{"formula": "rhombohedral aluminium carbide", "sg": "R-3m, no. 166", "case": "(0001) biaxial strain, ε = +3%", "xc": "DFT-PBE", "CBM effective mass [m₀]": 0.31}